DFT results

Within transition-state theory on HSE06-D3(BJ)//r2SCAN+rVV10, the reaction MoO2Br* + H2 → MoHO2* + HBr on amorphous HfO2 with an OH density of 6.7 per nm², holding the product of O-H* + MoO2Br2 → O-MoO2Br* + HBr (1.19 nm² supercell, gas pressure 10 Pa) (remark: not checked against measurements; one patch of a glass that a learned potential made) is found to have an Arrhenius parameter Ea for the rate constant from the adsorbed state at 250 °C of 1.18 eV, a log10 of the rate constant from the adsorbed state in s⁻¹ at 250 °C of -1.2, a log10(k_−1/s⁻¹) for the reverse step at 250 °C of 11.2, an activation energy from the local Arrhenius slope for gaseous product desorption at 250 °C of 0.38 eV, a base-10 logarithm of the product desorption rate constant in s⁻¹ at 250 °C of 11.6 and a log10 of the reactive sticking probability at 250 °C of -13.8. The reaction Ru(PhEt)(Et-chd) → Ru(PhEt)* + Et-chd* (Ru(PhEt)(Et-chd) = (1-ethyl-1,4-cyclohexadiene)(ethylbenzene)ruthenium) at a full inhibitor layer of pyridine (bound by pyridine → C5H4N* + ½ H2; 4.7 per nm²) on bare Cu(111) slab (1.48 nm² of surface per supercell) was studied in rev-vdW-DF2//r2SCAN+rVV10 (remark: not checked against measurements; a surface atom is drawn up, over an unknown barrier; from a constrained structure, not a true saddle; its electronic state is in doubt), where its ETS − E(separated reactants) equals 3.33 eV, its ETS − EIS, with the adsorbed state as initial state (IS) equals 3.93 eV and its change in transition-state energy on inhibition, inhibited minus uninhibited, most favourable site on each surface equals 3.12 eV. Within transition-state theory on optB88-vdW//r2SCAN+rVV10, Mo(CO)6 adsorbed on a full inhibitor layer of acetic acid (bound by AcOH → C2H3O2* + ½ H2; 5.6 per nm²), less one molecule per cell, on pristine TiN(100) (1.78 nm² of surface per supercell) (remark: not checked against measurements; with estimated vibrations) is found to have an Arrhenius Ea for molecular desorption at 250 °C of 1.03 eV, a log10 of the rate constant for non-dissociative desorption in s⁻¹ at 150 °C of 7.4, a log10 of the rate constant for non-dissociative desorption in s⁻¹ at 250 °C of 9.7 and a log10 of the rate constant for non-dissociative desorption in s⁻¹ at 350 °C of 11.3. The reaction [C2H5O]* + MoO2Cl2 → Cl* + [C2H5O]MoO2Cl at a full inhibitor layer of ethanol (bound by EtOH + OH* → C2H5O* + H2O; 3.4 per nm²), less one molecule per cell, on amorphous MoO3 with 4.1 OH/nm² (model of the native oxide on Mo) (1.46 nm² supercell, gas pressure 10 Pa) was studied in transition-state theory on r2SCAN+rVV10 (remark: not checked against measurements; in the adsorbed product the ligand only bridges to the surface; one patch of a glass that a learned potential made; with estimated vibrations), where its activation energy from the local Arrhenius slope for gaseous product desorption at 400 °C equals 1.03 eV, its log10(ν_des / s⁻¹) of the gaseous product at 400 °C equals 19.3 and its base-10 logarithm of the product desorption rate constant in s⁻¹ at 400 °C equals 11.6. The reaction Hf(NMe2)4 → C8H23HfN4* + H* (by C-H scission, with the H going to the surface's N; Hf(NMe2)4 = tetrakis(dimethylamido)hafnium) on bare c-TaN(100) (distorted) (1.54 nm² of surface per supercell) was studied in r2SCAN+rVV10 (remark: the ideal slab's distortion is peculiar to this cell), where its transition-state Bader charge of the reacting Ta atom equals 1.82 e, its transition-state Bader charge of the reacting N atom equals -1.73 e, its transition-state Bader charge of the reacting C atom equals -0.07 e and its transition-state Bader charge of the reacting H atom equals 0.35 e. The reaction [C4H9S]* + CCTBA → [C4H9S]Co2(CO)5(C6H10)* + CO (CCTBA = dicobalt hexacarbonyl tert-butylacetylene) at a full inhibitor layer of butanethiol (bound by BuSH → C4H9S* + ½ H2; 5.7 per nm²) on bare Ru(0001) (1.57 nm² cell, gas at 10 Pa) was studied in transition-state theory on rev-vdW-DF2//r2SCAN+rVV10 (remark: not checked against measurements; from a constrained structure, not a true saddle; the final products' energy is unknown; with estimated vibrations), where its log₁₀ of the net reaction rate per surface site (s⁻¹) at 150 °C, side reactions ignored equals -88.9, its log₁₀ of the net reaction rate per surface site (s⁻¹) at 250 °C, side reactions ignored equals -73.1 and its log₁₀ of the net reaction rate per surface site (s⁻¹) at 350 °C, side reactions ignored equals -62.2. Within transition-state theory on r2SCAN+rVV10, the reaction MoO2(acac)2 → C10H13MoO6* + H* (by C-H scission; MoO2(acac)2 = bis(acetylacetonato)dioxomolybdenum) at a full inhibitor layer of aniline (bound by aniline → C6H6N* + ½ H2; 2.7 per nm²) on bare W(110) slab (1.48 nm² supercell, gas pressure 10 Pa) (remark: not checked against measurements; a product has no bond to the surface, and might desorb; assumes that the H is carried off; with estimated vibrations) is found to have a log₁₀ of the net reaction rate per surface site (s⁻¹) at 150 °C, side reactions ignored of -17.8, a log₁₀ of the net reaction rate per surface site (s⁻¹) at 250 °C, side reactions ignored of -11.9 and a log₁₀ of the net reaction rate per surface site (s⁻¹) at 350 °C, side reactions ignored of -7.9. Within r2SCAN+rVV10, the reaction O-H* + Ru(EtCp)(dmpd) → O-Ru(EtCp)* + Hdmpd (Ru(EtCp)(dmpd) = (2,4-dimethylpentadienyl)(ethylcyclopentadienyl)ruthenium) on hydroxylated monoclinic ZrO2(-111) facet bearing 4.5 bridging OH groups per square nanometer (1.33 nm² of surface per supercell) is found to have a Ru–O bond length of the newly formed bond in the product of 2.00 Å. Within transition-state theory on HSE06-D3(BJ)//r2SCAN+rVV10, H2 adsorbed on Cu2O(100) with 5.6 bridging OH per nm² (a model of copper's native oxide), carrying the product of CoCp(CO)2 → C7H4CoO2* + H* (by C-H scission) (1.43 nm² supercell, gas pressure 10 Pa) (remark: not checked against measurements; the precursor's own reaction is doubtful) is found to have a log₁₀ of the equilibrium fractional surface coverage of the undissociated molecule at 250 °C, reactions excluded of -7.6. Within HSE06-D3(BJ)//r2SCAN+rVV10, the reaction SiMe2(NMe2)2 → SiMe2(NMe2)* + NMe2* (SiMe2(NMe2)2 = bis(dimethylamino)dimethylsilane) on OH-covered wurtzite CoO(0001) (5.7 bridging OH/nm²) as a model for the native oxide on Co (1.40 nm² of surface per supercell) (remark: r2SCAN+rVV10 missed its lab check on barriers) is found to have an ETS − E(separated reactants) of -0.15 eV. Within transition-state theory on ωB97M-V//r2SCAN+rVV10, (cyclopentadienyl)tris(dimethylamido)hafnium adsorbed on fully OH-covered 4H-SiC(0001) with one OH on each top Si site (0.98 nm² supercell, gas pressure 10 Pa) (remark: not checked against measurements; on the hexagonally stacked one of this polytype's two terraces) is found to have a log₁₀ of the equilibrium fractional surface coverage of the undissociated molecule at 250 °C, reactions excluded of -7.7. Within transition-state theory on HSE06-D3(BJ)//r2SCAN+rVV10, the reaction SnCl4 → SnCl3* + Cl* (opening one of the surface's Si-Si bonds) on Si(100)-(2×1), with one Cl on each dimer atom (1.18 nm² cell, gas at 10 Pa) (remark: r2SCAN+rVV10 missed its lab check on sticking probabilities; an approximate top, which may be no true saddle; its electronic state is in doubt; the product can fall back, so it assumes a further step that takes 1 s; with estimated vibrations) is found to have a log₁₀ of the net reaction rate per surface site (s⁻¹) at 150 °C, side reactions ignored of -25.6, a log₁₀ of the net reaction rate per surface site (s⁻¹) at 250 °C, side reactions ignored of -23.1, a log₁₀ of the net reaction rate per surface site (s⁻¹) at 350 °C, side reactions ignored of -21.5 and a log₁₀ of the net reaction rate per surface site (s⁻¹) at 450 °C, side reactions ignored of -20.2.